Simulation summary

rutile titanium(IV) oxide(001), 7.4 Å thin film | PBEsol | surface energy: 1.80 J/m² [lab value: TiO2 (rutile, P42/mnm): mean surface energy 2.2 J/m² (calorimetry)]
orthorhombic ScBN₂ [Pmc2₁] | PBEsol | mean electronic relative permittivity: 7.388 | long-wavelength refractive index (mean over directions): 2.718
CoFe, (110)-oriented film, around 8 angstroms thick, outermost iron swapped out for titanium | RPBE (remark: doubtful) | net moment: 1.10 μB per atom
rhombohedral SnGe₃Se₂Te₂ [R3m], neutral vacant Se site (next to 3 Ge and 3 Sn), 32-atom supercell, referenced to the pure elements | rev-vdW-DF2 | defect formation energy: 2.38 eV